With DFT-PBE, we obtain for the (010) surface of FeTeS in Pmn2$_{1}$ (4.9 Å slab) (remark: doubtful) a workfunction of 4.99 eV.
Calculations on Hf$_{2}$TeSe$_{3}$ in P$\bar{3}$m1 with PBE+D3(BJ) yield an average volume per atom of 25.5 Å^3/atom.
Calculations on a 2D slab of HfPtS$_{4}$ in P2/m (thickness of 3 layers) with optB86b-vdW (remark: doubtful: the cells may differ in a second way, such as a distortion that only some of them made, so their differences needn't come from the stated change) yield an electron affinity (EA) of 5.32 eV.
With PET-OMat-S (machine-learned potential), we obtain for Ga2AlP2Sb in P3m1 a modulus of rigidity (Hill average) of 35.96 GPa, an E$_{Hill}$ of 90.44 GPa, a second-order elastic constant C$_{11}$ of 113.6 GPa, a second-order elastic constant C$_{12}$ of 36.60 GPa, a second-order elastic constant C$_{13}$ of 32.53 GPa and a second-order elastic constant C$_{33}$ of 129.6 GPa.